First-principles data

compound, system, method, remark, "log10(equilibrium coverage) of the molecularly adsorbed species at 250 °C, as a fraction of sites and with reactions neglected"
amorphous SiO2 with 4.1 OH per nm², "(benzene)(1,3-cyclohexadiene)ruthenium adsorbed on a full inhibitor layer of (dimethylamino)trimethylsilane (bound by SiMe3(NMe2) + H* → SiC3H9* + C2H7N; 2.8 per nm²), less one molecule per cell,, 1.45 nm² cell, gas at 10 Pa", transition-state theory on HSE06-D3(BJ)//r2SCAN+rVV10, not checked against measurements; one patch of a glass that a learned potential made; the slab has a lower form; with estimated vibrations, -7.7
"β-Si3N4(0001) with mixed OH/NH termination (6.0 and 6.0 groups per nm², respectively)", "ethanol adsorbed, 1.50 nm² slab cell, gas phase at 10 Pa", transition-state theory on rev-vdW-DF2//r2SCAN+rVV10, not checked against measurements; the slab has a lower form, -6.2